Formula; System; Theory; Remark; Effective migration barrier over 10 Å, measured from the lowest site [eV]
additional nickel atom in the amorphous HfAl2O5 matrix; +2 charge state, average over supercells; r²SCAN; "not checked against measurements; a learned potential made the glass; a lower path may be missing"; 2.32